DFT results

| crystal | functional | remark | helper saddle energy (nitride) [eV] |
|---|---|---|---|
| HF/TFA (200 °C, 10000 Pa) | B3LYP-D3(BJ) | the pressure is the additive's, beside 1,000 Pa of HF | -0.45 |